r2SCAN+rVV10 gives a shorted capacitor of wurtzite Al0.86Sc0.14N (0001) between MoSi2(110) electrodes (8 cation planes thick, ordered alloy with zigzag chains of the rarer cation, tetragonal MoSi2 strained to fit the film, abrupt single-domain model, planes counted from the interface that the polarization points away from) (remark: not checked against measurements; the electrode is strained by up to 7.5%; an electrode reconstructed) an out-of-plane polar cation–anion displacement δz in cation plane 1 of 0.53 Å, an out-of-plane polar cation–anion displacement δz in cation plane 2 of 0.56 Å, an out-of-plane polar cation–anion displacement δz in cation plane 3 of 0.57 Å, an out-of-plane polar cation–anion displacement δz in cation plane 4 of 0.57 Å, an out-of-plane polar cation–anion displacement δz in cation plane 5 of 0.56 Å and an out-of-plane polar cation–anion displacement δz in cation plane 6 of 0.56 Å.
r2SCAN+rVV10 gives a shorted capacitor of wurtzite Al0.75Y0.25N (0001) between Mo(110) electrodes (8 cation planes thick, ordered alloy with zigzag chains of the rarer cation, bcc Mo strained to fit the film, single domain, planes counted from the interface that the polarization points away from) (remark: not checked against measurements; the electrode is strained by up to 5.1%; an interface reacted) an out-of-plane polar cation–anion displacement δz in cation plane 1 of 0.60 Å, an out-of-plane polar cation–anion displacement δz in cation plane 2 of 0.59 Å, an out-of-plane polar cation–anion displacement δz in cation plane 3 of 0.59 Å, an out-of-plane polar cation–anion displacement δz in cation plane 4 of 0.59 Å, an out-of-plane polar cation–anion displacement δz in cation plane 5 of 0.59 Å and an out-of-plane polar cation–anion displacement δz in cation plane 6 of 0.60 Å.
r2SCAN+rVV10 predicts that a short-circuited Ru(0001)/Hf0.5Zr0.5O2(111)/Ru(0001) capacitor with a polar Pca2_1 film (6 cation planes thick, ordered alloy, hcp Ru strained to fit the film, single domain, polarization counted from cubic fluorite, with Ga in place of all the outermost cations and 1/2 O removed for each outermost cation at its top interface, polarized toward the top interface, planes counted from the interface that the polarization points away from) (remark: not checked against measurements; an interface reacted) has an out-of-plane polar cation–anion displacement δz in cation plane 1 of 0.18 Å, an out-of-plane polar cation–anion displacement δz in cation plane 2 of 0.21 Å, an out-of-plane polar cation–anion displacement δz in cation plane 3 of 0.20 Å, an out-of-plane polar cation–anion displacement δz in cation plane 4 of 0.21 Å and an out-of-plane polar cation–anion displacement δz in cation plane 5 of 0.19 Å.
r2SCAN+rVV10 gives a shorted capacitor of wurtzite AlN (0001) between Cr(111) electrodes (8 cation planes thick, bcc Cr strained to fit the film, abrupt single-domain model, planes counted from the interface that the polarization points away from) (remark: not checked against measurements; an electrode reconstructed) an out-of-plane polar cation–anion displacement δz in cation plane 1 of 0.59 Å, an out-of-plane polar cation–anion displacement δz in cation plane 2 of 0.60 Å, an out-of-plane polar cation–anion displacement δz in cation plane 3 of 0.59 Å, an out-of-plane polar cation–anion displacement δz in cation plane 4 of 0.59 Å, an out-of-plane polar cation–anion displacement δz in cation plane 5 of 0.59 Å and an out-of-plane polar cation–anion displacement δz in cation plane 6 of 0.59 Å.
r2SCAN+rVV10 predicts that a shorted capacitor of tetragonal (P4mm) PbZr0.5Ti0.5O3 (001) between Co-ended CoAl(001) electrodes (17 cation planes thick, ending in (Zr,Ti)O2, ordered alloy, CsCl-type CoAl strained to fit the film, abrupt single-domain model, planes counted from the interface that the polarization points away from) (remark: not checked against measurements) has an out-of-plane polar cation–anion displacement δz in cation plane 1 of 0.32 Å, an out-of-plane polar cation–anion displacement δz in cation plane 2 of 0.39 Å, an out-of-plane polar cation–anion displacement δz in cation plane 3 of 0.32 Å, an out-of-plane polar cation–anion displacement δz in cation plane 4 of 0.42 Å, an out-of-plane polar cation–anion displacement δz in cation plane 5 of 0.32 Å and an out-of-plane polar cation–anion displacement δz in cation plane 6 of 0.42 Å.
r2SCAN+rVV10 gives a parallel-plate capacitor of wurtzite-type Al0.86B0.14N(0001) with both Al(111) plates grounded (thickness 8 cation layers, zigzag-chain ordering of the minority cation, fcc-Al strained to the film's in-plane lattice, single domain, abrupt interfaces, P pointing from the first layer to the last) (remark: not checked against measurements; the electrode is strained by up to 5.2%; an electrode reconstructed) an out-of-plane polar cation–anion displacement δz in cation plane 1 of 0.55 Å, an out-of-plane polar cation–anion displacement δz in cation plane 2 of 0.56 Å, an out-of-plane polar cation–anion displacement δz in cation plane 3 of 0.56 Å, an out-of-plane polar cation–anion displacement δz in cation plane 4 of 0.56 Å, an out-of-plane polar cation–anion displacement δz in cation plane 5 of 0.56 Å and an out-of-plane polar cation–anion displacement δz in cation plane 6 of 0.56 Å.
r2SCAN+rVV10 predicts that the TaC/Al0.75Y0.25N/TaC stack in short circuit ((0001)-oriented wurtzite film, Ta-terminated (111) electrodes) (t = 8 cation layers, ordered zigzag chains of minority cations, TaC (B1) strained to film, monodomain, abrupt interfaces, layers numbered along +P) (remark: not checked against measurements; the electrode is strained by up to 6.2%) has an out-of-plane polar cation–anion displacement δz in cation plane 1 of 0.56 Å, an out-of-plane polar cation–anion displacement δz in cation plane 2 of 0.58 Å, an out-of-plane polar cation–anion displacement δz in cation plane 3 of 0.57 Å, an out-of-plane polar cation–anion displacement δz in cation plane 4 of 0.57 Å, an out-of-plane polar cation–anion displacement δz in cation plane 5 of 0.57 Å and an out-of-plane polar cation–anion displacement δz in cation plane 6 of 0.58 Å.
r2SCAN+rVV10 gives a tetragonal PbTiO3(001) thin film (space group P4mm) with gold (001) top and bottom electrodes shorted together (17-cation-plane film, PbO-ended, fcc Au epitaxially strained to the film, abrupt interfaces, one polar domain, plane numbering starting at the tail of the polarization) (remark: not checked against measurements; the electrode is strained by up to 5.7%) an out-of-plane polar cation–anion displacement δz in cation plane 1 of 0.35 Å, an out-of-plane polar cation–anion displacement δz in cation plane 2 of 0.20 Å, an out-of-plane polar cation–anion displacement δz in cation plane 3 of 0.33 Å, an out-of-plane polar cation–anion displacement δz in cation plane 4 of 0.24 Å, an out-of-plane polar cation–anion displacement δz in cation plane 5 of 0.31 Å and an out-of-plane polar cation–anion displacement δz in cation plane 6 of 0.25 Å.